Computed values

HSE06 ΔSCF on r2SCAN+rVV10 geometries run on hydroxylated bixbyite In2O3(111), with 3.4 bridging OH per nm², surface In atom (bonded to 6 O; 1.7 Å below the adsorbate-free surface's top heavy atom) beside reacted HCl (split into Cl (on In) and H (on O)), coverage 0.56 per nm² (remark: its lab check passed, but had no case like this; other products may be lower) finished: core-level In 3d5/2 binding-energy shift (relative to the substrate's own line) = 0.40 eV
PBEsol ΔSCF on r2SCAN+rVV10 geometries run on bare InP(110), surface In atom (bonded to 3 P, and to O of the adsorbate; 0.5 Å below the adsorbate-free surface's top heavy atom) beside intact adsorbed H2O, coverage 0.68 per nm² (remark: its lab check passed, but had no case like this) finished: core-level In 3d5/2 binding-energy shift (relative to the substrate's own line) = 0.13 eV